Calculated properties

With r²SCAN+U, we obtain for Mg$_{3}$FeGe$_{2}$O$_{8}$ (space group Pmc2$_{1}$, #26) (remark: without LO-TO splitting) a highest Γ-point phonon frequency of 800 cm^-1. Calculations on Zn5In2S8 (space group P2) (temperature: 300) with DFT (r2SCAN) yield a lattice thermal conductivity along the most conductive direction at 300 K (BTE, r2SCAN) of 9.67 W/m-K, a directionally averaged lattice thermal conductivity κ$_{l}$ at 300 K for a monoisotopic composition (Peierls–Boltzmann equation, r2SCAN) of 8.91 W/m-K, a Γ$_{4ph}$/Γ$_{total}$ of heat-carrying phonons at 300 K (r2SCAN, BTE) of 10.0 %, a MFP below which phonons contribute 50% of κ$_{lat}$ at 300 K (r²SCAN, BTE) of 180.6 nm, a phononic thermal conductivity κ$_{ph}$ parallel to the crystallographic a axis at 300 K from the BTE at the r2SCAN level of 9.65 W/m-K and a component of the lattice thermal conductivity tensor along b at 300 K (DFT-r2SCAN, BTE) of 7.51 W/m-K. With r²SCAN+rVV10, we obtain for ilmenite-type zinc metagermanate (space group R$\bar{3}$, #148) a volumetric mass density of 6.32 g cm⁻³, an energy above the convex hull of competing phases of 13 meV atom⁻¹ and an E$_{coh}$ of 4.68 eV/atom. With DFT (r2SCAN), we obtain for zircon-type thorium silicate a bulk modulus B of 177 GPa. With AMSET without the carriers' screening of phonons (r²SCAN's bands fitted to HSE06's, with spin-orbit coupling), we obtain for Cd3Te2Se (space group Cc) a ratio of POP to total scattering rate for holes in the pristine crystal at T = 600 K of 94 %, a best-to-worst-axis S²σ ratio at 600 K from AMSET, at the hole concentration that maximises the best-axis S²σ of 1.1, a maximum p-type power factor along the best axis at 600 K from AMSET of 10.4 μW/(cm K²), a σ (p = 10¹⁹ cm⁻³, 600 K, AMSET) of 25 S/cm and a μ$_{h}$ (p = 10¹⁹ cm⁻³, 600 K, AMSET) of 16 cm²/Vs. Calculations on Tb$_{2}$MgS$_{4}$ (space group I$\bar{4}$2d, #122) with hybrid DFT (HSE06) (remark: 4f levels left out) yield a calculated E$_{g}$ of 3.13 eV. With the Bethe-Salpeter equation for an X-ray absorption spectrum (on r²SCAN's bands), we obtain for ZnInON (space group Pca2$_{1}$, #29) a BSE absorption cross-section at the first N K-edge peak of 2.11 Mb. Calculations on Cd2ZnSe2S (space group Cmc21) with DFT (r2SCAN) yield a volumetric mass density of 5.23 g cm⁻³, an energy above the convex hull of competing phases of 24 meV atom⁻¹ and an E$_{coh}$ of 2.75 eV/atom.